Computed values

orthorhombic TiNiSi (Pnma), [100] axis strained uniaxially by -1% by OFR2 → density of states within about 0.4 eV of the Fermi level 0.524 states/eV per atom
MnFe2Ni2Ir7 (Cmm2) by PBEsol → density of states within about 0.4 eV of the Fermi level 1.145 states/eV per atom, spin polarisation near the Fermi level 2.93 %, largest spin moment on one atom 2.361 μB
Au2SnBi (Pmmn) by r2SCAN (remark: doubtful) → density of states within about 0.4 eV of the Fermi level 0.360 states/eV per atom
ordered Nb0.5Ta1.5C (C2/m) by SCAN → density of states within about 0.4 eV of the Fermi level 0.282 states/eV per atom
Hf9Ni11 (I4/m), at 4 GPa by HSE06 → density of states within about 0.4 eV of the Fermi level 0.423 states/eV per atom
Ti6NbAl5 (P2/m) by r2SCAN → density of states within about 0.4 eV of the Fermi level 0.771 states/eV per atom
Sc6Pd2Ga3Sn (I4mm) by r²SCAN-L → density of states within about 0.4 eV of the Fermi level 0.706 states/eV per atom
Sc4GeSe3 (P2/c) by r2SCAN → density of states within about 0.4 eV of the Fermi level 0.426 states/eV per atom